Computed values

Q: What does PBEsol on r2SCAN+rVV10 geometries give for an isolated slab with 8 metal-atom layers built from bulk ferroelectric Pca21 HfO₂ in the (011) orientation (polar direction c, strained +1.5% along both in-plane directions, compensating ions added per 38 Å² cell: 1 OH⁻ on the positive side, 1 H⁺ on the negative side) (remark: not checked against measurements; sensitive to the arrangement of H)?
A: The vacuum level (VL) offset of the +P face with respect to the −P face is 1.41 eV.

Q: What does r2SCAN on r2SCAN+rVV10 geometries give for an isolated slab with 8 metal-atom layers built from bulk ferroelectric Pca21 ZrO₂ in the (011) orientation (1 N on O sites at the positive face and as many added H⁺ at the negative face per 38 Å² cell, polar c axis) (remark: not checked against measurements; sensitive to the arrangement of H)?
A: The vacuum level (VL) offset of the +P face with respect to the −P face is 0.21 eV.

Q: What does HSE06 on r2SCAN+rVV10 geometries give for an isolated slab with 6 metal-atom layers built from bulk ferroelectric Pca21 Hf₀.₅Zr₀.₅O₂ in the (100) orientation (P ∥ c, alternating Hf/Zr planes, 2 H₂O(ads)/26 Å² on each face) (remark: not checked against measurements; sensitive to the arrangement of H)?
A: The vacuum level (VL) offset of the +P face with respect to the −P face is 0.06 eV and the change in ionization potential relative to the bare film (from the bulk VBM, averaged over both surfaces) is -1.85 eV.